amorphous Al2O3 with 7.2 OH/nm², reaction [C2H5O]* + Mo(NtBu)2(NMe2)2 → NMe2* + [C2H5O]Mo(NtBu)2(NMe2) (Mo(NtBu)2(NMe2)2 = bis(tert-butylimido)bis(dimethylamido)molybdenum) at a full inhibitor layer of ethanol (bound by EtOH + OH* → C2H5O* + H2O; 5.4 per nm²), less one molecule per cell,, lateral cell area: 1.11 nm²
functional: r²SCAN+rVV10
remark: not checked against measurements; crowded by its periodic images; from a constrained structure, not a true saddle; one patch of a glass that a learned potential made; the constraint may raise the top; the slab has a lower form
E_a from the adsorbed state: 1.80 eV

amorphous In-Ga-Zn oxide (In:Ga:Zn = 2:3:1), Ga atom (bonded to 4 O; 3.40 Å from the defect) at interstitial H (charge +1; as a hydroxyl; nearest metals In at 2.7 Å, In at 2.8 Å, In at 2.9 Å, In at 2.9 Å and In at 3.0 Å)
functional: DFT-r2SCAN
remark: not checked against measurements; a learned potential made the glass; without the cell's charged background, about 0.2 eV higher per unit of positive charge; with the core hole its sign may differ
initial-state ΔBE(Ga 1s) vs. the Ga mean in the defect-free film: -0.05 eV
defect-induced initial-state shift in the Ga 1s binding energy of the same atom: 0.12 eV

InGaZnO4 in the amorphous state, In atom (with a share of the trapped electrons; neighbours O at 2.07 and 2.19 Å; nearest metal Zn at 2.67 Å; 1.97 Å from the defect) at an O vacancy holding one H (charge -1; as H on metal; the missing O was bonded to 3 In and 1 Zn; nearest metals Zn at 1.6 Å, In at 2.0 Å, In at 2.3 Å, In at 2.5 Å and Ga at 3.6 Å)
functional: DFT-r2SCAN
remark: such values missed their lab check, which had only other elements; a learned potential made the glass; metals trap two of the electrons, and in HSE06 such forms are almost never as stable as charge +1; the sign means little, as η is near 1
quadrupole coupling constant C_Q of ¹¹⁵In: 530 MHz
asymmetry parameter η of the electric field gradient tensor: 0.94

4H-carborundum (space group P63mc, hexagonal), point defect Au_Si, at the 2b Wyckoff position with 4 C nearest neighbours, average distance 1.89 Å
functional: DFT-HSE06
full width at half maximum of the emission band at 300 K for electron capture at charge 0: 0.34 eV

Σ3 (111)[1-10] symmetric tilt CSL boundary in CsCl-type RhAl with Al substituted by P, 1 solute atom per 0.61 nm²
functional: RPBE
remark: not checked against measurements
min E_seg vs. substitutional solute in bulk RhAl (E_seg < 0: segregation favored): -1.30 eV

electron-induced loss of a singly charged chlorine cation from gas-phase CFCl2Br leaving neutral CFClBr and 2 free electrons
functional: CCSD(T)//ωB97X-D3(BJ)
thermochemical threshold E_th(0 K): 16.08 eV

polar Pca2₁ phase of ZrO2 with 6.25 cat.% Y and 6.25 cat.% Ta, no applied stress, random alloy modelled by one Zr28Y2Ta2O64 SQS, single-domain, axis convention: 1 the longest axis, 3 parallel to P on the fluorite-referenced branch
functional: r²SCAN+rVV10
remark: not checked against measurements
elastic constant C11: 366 GPa
elastic constant C22: 382 GPa
elastic constant C33: 367 GPa
elastic constant C23: 125 GPa
elastic constant C13: 109 GPa
elastic constant C12: 143 GPa

[GaCl2(H2O)4]⁺(aq) + Cl⁻(aq) ⇌ [GaCl3(H2O)](aq) + 3 H2O
functional: ωB97M-V/SMD//B3LYP-D4 with 12 explicit outer waters
remark: this method missed its lab check; the method's mean absolute error on like measurements is 1.8 log units
log K for binding at 25 °C: -3.1
standard molar Gibbs energy of reaction at 25 °C: 17.4 kJ mol⁻¹

amorphous SiO2 with 4.1 OH/nm², reaction Ru(PhEt)(Et-chd) → Ru(PhEt)* + Et-chd (Ru(PhEt)(Et-chd) = (1-ethyl-1,4-cyclohexadiene)(ethylbenzene)ruthenium) at a full inhibitor layer of (dimethylamino)trimethylsilane (bound by SiMe3(NMe2) + H* → SiC3H9* + C2H7N; 2.8 per nm²), lateral cell area 1.45 nm², under 10 Pa of gas
functional: transition-state theory on optB88-vdW//r²SCAN+rVV10
remark: not checked against measurements; a higher saddle may lie on the way; crowded by its periodic images; from a constrained structure, not a true saddle; one patch of a glass that a learned potential made; the constraint may raise the top; the slab has a lower form; the top is only rough; with estimated vibrations
Arrhenius activation energy of the surface reaction starting from the adsorbed state at 250 °C: 3.97 eV
log10 of the rate constant from the adsorbed state in s⁻¹ at 250 °C: -25.1

product adduct of Si(CH3)3(OSiH2OSiH2OH) and CH3OH resulting from the gas-phase reaction between Si(CH3)3(OCH3) and HOSiH2OSiH2OH, singlet; second reactant: a molecular model of a pair of neighbouring silanols; surface modeled: silica
functional: ωB97X-D3(BJ)
S − S(separated reactants) at 298 K and 1 bar: -183.1 J/(mol K)
Hirshfeld partial charge summed over the first reactant's atoms: 0.15 e

oxygen vacancy in 1:1:2 amorphous In-Ga-Zn oxide (In:Ga:Zn cation ratio), 162-atom cell, configuration 5
functional: HSE06 (relaxed in HSE06)
remark: a learned potential made the glass; not checked against measurements; the RPA puts such levels lower in energy
E_C − ε(+2/0) with each charge state at its lowest-energy site: 0.21 eV

the Σ3 (441)/(225)[1-10] asymmetric tilt grain boundary in CsCl-type RuAl
functional: DFT-r2SCAN
remark: not checked against measurements
GB energy: 1.569 J m⁻²
areal excess volume: 0.38 Å

one Ta atom on free-standing pristine monolayer 1H-WS2
functional: rev-vdW-DF2 on r²SCAN+rVV10 geometries
remark: not checked against measurements; a trap on the path costs more to leave; assumes that the spin changes freely
penetration barrier through the sheet from the landing site: 1.89 eV

the Σ9 (114)[1-10] symmetric tilt grain boundary in bcc Mo
functional: DFT-r2SCAN
largest cavity radius, center to nearest nucleus: 2.16 Å

ferroelectric lithium metatantalate (space group R3c, rhombohedral), point defect Gd_Li
functional: DD-RSH-CAM
zero-phonon line for hole capture in charge state +1: 6.21 eV
reorganisation energy λ for hole capture by a centre of charge +1: 0.82 eV
average vibrational quantum for hole capture by a center of charge +1: 91 meV
lower-bound Huang-Rhys factor for capture of a hole by the defect with charge +1: 9.0
ΔE_b (classical, nonradiative hole capture, q = +1): 8.85 eV
photoluminescence peak energy for radiative recombination of a valence-band hole with the defect in charge state +1: 5.39 eV

the gas-phase reaction Ru(chd)(CO)2 + Si(CH3)(OSiH3)3 → Ru(Si(OSiH3)3)(CH3)(chd)(CO)2, second reactant: a molecular model of a methyl; surface modeled: a low-k organosilicate; chd: 1,3-cyclohexadiene
functional: transition-state theory with Eckart tunneling on PBE0-D3(BJ)//ωB97X-D3(BJ)
remark: not checked against measurements
log10(k_∞/cm³ molecule⁻¹ s⁻¹) at 100 °C: -22.5
log10(k_∞/cm³ molecule⁻¹ s⁻¹) at 200 °C: -21.4
log10(k_∞/cm³ molecule⁻¹ s⁻¹) at 300 °C: -20.6
log10(k_∞/cm³ molecule⁻¹ s⁻¹) at 400 °C: -20.1

bare Ru(0001), reaction Hf(NEtMe)4 → Hf(NEtMe)3* + NEtMe* (Hf(NEtMe)4 = tetrakis(ethylmethylamido)hafnium) at a full inhibitor layer of 3-hexyne (bound by hexyne → C6H9* + ½ H2; 3.2 per nm²), 1.57 nm² cell, gas at 10 Pa
functional: transition-state theory on optB88-vdW//r²SCAN+rVV10
remark: not checked against measurements; from a constrained structure, not a true saddle; the final products' energy is unknown; the inhibitors move aside, over an unknown barrier; with estimated vibrations
base-10 logarithm of the per-site net rate in s⁻¹ at 150 °C, assuming no competing reactions: -49.9
base-10 logarithm of the per-site net rate in s⁻¹ at 250 °C, assuming no competing reactions: -41.7
base-10 logarithm of the per-site net rate in s⁻¹ at 350 °C, assuming no competing reactions: -36.1

reaction 2 Ni(acac)2(g) + SiCl4(g) + 16 H2(g) → Ni2Si(s) + 10 C2H4(g) + 4 HCl(g) + 8 H2O(g), acac: acetylacetonate
functional: r²SCAN+rVV10//rev-vdW-DF2
remark: this method missed its lab check, putting depositions too far uphill
electronic contribution to the reaction energy: 2.87 eV
reaction Gibbs energy at 200 °C with all gaseous species at partial pressures of 1 bar: 0.24 eV
reaction Gibbs energy at 300 °C with all gaseous species at partial pressures of 1 bar: -0.66 eV
reaction Gibbs energy at 400 °C with all gaseous species at partial pressures of 1 bar: -1.49 eV

amorphous InGaO_x (In/Ga = 1/5), Ga atom (bonded to 4 O at 1.80 to 1.89 Å), quenched, defect-free, sample ID 1
functional: r²SCAN with semicore states
remark: such values missed their lab check; a learned potential made the glass
⁷¹Ga quadrupole coupling constant (C_Q): 22.7 MHz

otherwise Cl-saturated Ge(001)(2×1), reaction SiH2Cl2(g) → SiHCl2* + H* (dissociative adsorption) at the two atoms of one dimer (bare Ge and bare Ge), 2.56 nm² slab cell
functional: transition-state theory on rev-vdW-DF2//r²SCAN+rVV10
remark: r2SCAN+rVV10 missed its lab check on barriers
log10 r (r in s⁻¹ per free site), from the gas phase at 1 Torr and 300 °C: -1.7
log10 r (r in s⁻¹ per free site), from the gas phase at 1 Torr and 400 °C: -1.3
log10 r (r in s⁻¹ per free site), from the gas phase at 1 Torr and 500 °C: -0.9
lg(k/s⁻¹), adsorbed state → TS, at 300 °C: 4.3
lg(k/s⁻¹), adsorbed state → TS, at 400 °C: 5.5
lg(k/s⁻¹), adsorbed state → TS, at 500 °C: 6.3

amorphous In-Ga-Zn-O (In:Ga:Zn = 2:1:3), Zn atom (neighbours O at 1.89, 1.96 and 1.98 Å; nearest metal In at 2.77 Å; 1.91 Å from the defect) with the most spin in its sphere at an O vacancy (charge +1; the missing O was bonded to 3 In and 1 Zn; nearest metals Zn at 1.9 Å, In at 2.1 Å, In at 2.6 Å, In at 2.6 Å and In at 3.2 Å)
functional: DFT-r2SCAN
remark: not checked against measurements; a learned potential made the glass; it may ionize in a larger cell; the isotropic part lacks core polarization; this form is never the stable one in HSE06
⁶⁷Zn Fermi contact coupling constant: 286 MHz
smallest-magnitude ⁶⁷Zn A-tensor principal component: 273 MHz
intermediate-magnitude principal value of the ⁶⁷Zn hyperfine tensor: 277 MHz
⁶⁷Zn HFC tensor principal value of greatest magnitude: 308 MHz

tetragonal (P42/nmc) phase of Hf0.5Zr0.5O2 doped with Sr on 6.25% of cation sites, with 3.12% of the O sites vacant for charge compensation, in-plane cell vectors of the polar phase's (111) plane scaled by -2% biaxial strain, own orientation of lowest energy, one special quasi-random Hf15Zr15Sr2O62 cell
functional: DFT-PBEsol
remark: not checked against measurements; the tetragonal cell is distorted, and is tetragonal only on average
minimum pseudocubic lattice parameter: 5.084 Å
intermediate pseudocubic lattice parameter: 5.094 Å
longest edge of the pseudocubic cell: 5.171 Å

amorphous In-Ga-Zn-O (In:Ga:Zn = 3:1:1), In atom (bonded to 6 O; 2.55 Å from the defect) at an O vacancy holding two H (charge +2; as one H on metal and a hydroxyl; the missing O was bonded to 3 In; nearest metals In at 1.8 Å, In at 2.5 Å, In at 2.7 Å, Zn at 3.3 Å and In at 3.5 Å)
functional: DFT-r2SCAN
remark: not checked against measurements; a learned potential made the glass; without the cell's charged background, about 0.2 eV higher per unit of positive charge; with the core hole its sign may differ
initial-state ΔBE(In 1s) vs. the In mean in the defect-free film: -0.17 eV
defect-induced initial-state shift in the In 1s binding energy of the same atom: 0.12 eV

Rh2Si (space group Pnma, orthorhombic), (110) slab, outer planes as cut: Si/Si/Rh/Rh at depths of 0.0/0.2/0.4/0.8 Å, axes: 5.5 × 3.9 × 7.4 Å
functional: r²SCAN+rVV10//rev-vdW-DF2
remark: not checked against measurements
work function φ: 4.73 eV

hydroxylated monoclinic HfO2(-111), with 2.3 terminal OH and 2.3 bridging OH per nm², C atom (bonded to H, O and C) of intact adsorbed benzaldehyde, coverage 0.76 per nm²
functional: PBEsol ΔSCF on r²SCAN+rVV10 geometries
remark: not checked against measurements; less sure, as electrons probably drifted into a level that the hole pulls down
core-level C 1s binding-energy shift (relative to C bonded to H, O and C in gaseous benzaldehyde): -0.12 eV

gaseous GaOCl, name: chlorooxogallium
functional: ωB97M-V without VV10//ωB97X-D3(BJ)
remark: not checked against measurements
mean electronic polarisability at zero frequency: 6.64 Å³

CN adsorbed on the W(110) surface
functional: rev-vdW-DF2
d_min(C–W), adsorbate C to surface W: 2.05 Å
d_min(N–W), adsorbate N to surface W: 2.07 Å
C–N bond length in the adsorbate: 1.32 Å

the gas-phase dissociative ionization e⁻ + i-C4H10 → iPr + CH3⁺ + 2 e⁻, parent molecule: isobutane
functional: B2GP-PLYP-D3(BJ)//ωB97X-D3(BJ)
remark: this method's mean absolute error is over its lab check's limit
thermochemical threshold E_th(0 K): 13.35 eV

gaseous SiH2(NEt2)2, name: bis(diethylamino)silane (BDEAS)
functional: binary-encounter-Bethe (BEB) theory on Hartree-Fock orbitals with an ωB97M-V threshold
remark: not checked against measurements
k_ion (Maxwellian electrons, k_BT = 2 eV): 7e-16 m³/s
k_ion (Maxwellian electrons, k_BT = 3 eV): 5.2e-15 m³/s
k_ion (Maxwellian electrons, k_BT = 5 eV): 3.4e-14 m³/s
k_ion (Maxwellian electrons, k_BT = 10 eV): 1.9e-13 m³/s

amorphous GaZnO_x (Ga/Zn = 1/5), Zn atom (bonded to 4 O at 1.91 to 2.03 Å), quenched, defect-free, sample ID 1
functional: DFT-r2SCAN
remark: such values missed their lab check; a learned potential made the glass
⁶⁷Zn NQCC (C_Q): 13.8 MHz
asymmetry parameter η of the electric field gradient tensor: 0.57

gas-phase reaction Si2Cl6 + NH3 → SiCl3(NH2) + SiHCl3
functional: PBE0-D3(BJ)
remark: not checked against measurements; the barrier from the reactants' complex may be much higher
single-step enthalpy barrier at 298 K from separated reactants: 120.5 kJ mol⁻¹
activation entropy at 298 K and 1 bar for a single step, relative to separated reactants: -132 J/(mol K)

gaseous Co(SiH3)(CO), name: carbonyl(silyl)cobalt
functional: binary-encounter-Bethe (BEB) theory on Hartree-Fock orbitals with an ωB97M-V threshold
remark: not checked against measurements; its ionization threshold is unsure; Hartree-Fock's electronic state may differ from DFT's
k_ion (Maxwellian electrons, k_BT = 2 eV): 5.4e-16 m³/s
k_ion (Maxwellian electrons, k_BT = 3 eV): 3.5e-15 m³/s
k_ion (Maxwellian electrons, k_BT = 5 eV): 1.8e-14 m³/s
k_ion (Maxwellian electrons, k_BT = 10 eV): 8.3e-14 m³/s